[r2SCAN+U] Co2OF3 (Imma, orthorhombic): formation energy = -2.0 eV per atom
[PBE] La2Sc3Ta4N11 (C2/m): formation energy = -1.4 eV per atom
[r²SCAN] Li4BeZnGe2 (lithium beryllium zinc germanide) (P-6m2, hexagonal): formation energy = -0.3 eV per atom
[PBEsol] NaCl-type LiH: formation energy = -0.4 eV per atom [expt.: formation enthalpy -90.5 kJ/mol (rock-salt, 298 K)]
[r²SCAN] OsO3 (osmium oxide) (Fd-3m, cubic): formation energy = -1.0 eV per atom
[PBE] Mn4Fe2BeSi2 (Amm2): formation energy = -0.2 eV per atom
[PBE] Zn2Ga3F13 (zinc gallium fluoride) (R-3m, rhombohedral): formation energy = -2.5 eV per atom
[r²SCAN] BaYb3O4 (barium ytterbium oxide) (I4/mmm, tetragonal): formation energy = -2.9 eV per atom